Simulation summary

crystal	system	theory	remark	IAO atomic charge of oxygen in the electronic ground state [e]
amorphous HfO2/amorphous In2O3 heterostructure	O atom (bonded to 4 In at 2.09 to 2.30 Å; 3.8 Å from the defect's centre; 4.8 Å into the amorphous In2O3 from the interface) at an O vacancy (charge +2; 2.6 Å into the amorphous In2O3 from the interface) in a stack	HSE06 hybrid DFT	one small model of the interface; includes a wider rearrangement of the stack	-0.81
1.5% biaxially tensile-strained SiO2/Si(001) stack	O atom (bonded to 2 Si at 1.62 to 1.69 Å with an angle of 154°; 2.2 Å from the defect's centre; 1.9 Å into the Si from the interface) at a Si vacancy (charge -1; spin moment 1 μB; 2.1 Å into the Si from the interface) in a stack	HSE06 hybrid DFT	one small model of the interface; atoms move off their sites	-0.90
amorphous HfO2 film on a monolayer of WS2	O atom (bonded to 2 Hf at 1.92 to 1.96 Å with an angle of 137°; 4.7 Å from the defect's centre; 6.6 Å into the amorphous HfO2 from the other interface) at an O vacancy (charge 0; 5.2 Å into the amorphous HfO2 from the interface) in a stack	HSE06 on HSE06+D3(BJ) geometries	one small model of the interface	-0.72
(100)-oriented orthorhombic Hf0.5Zr0.5O2 on amorphous SiO2	O atom (bonded to 2 Hf at 2.14 to 2.30 Å and 2 Zr at 2.21 to 2.33 Å; 4.6 Å from the defect's centre; 2.3 Å into the orthorhombic Hf0.5Zr0.5O2 from the interface) at an O vacancy (charge 0; 1.9 Å into the amorphous SiO2 from the interface) in a stack	HSE06 hybrid DFT	one small model of the interface; the alloy is an ordered stand-in	-0.84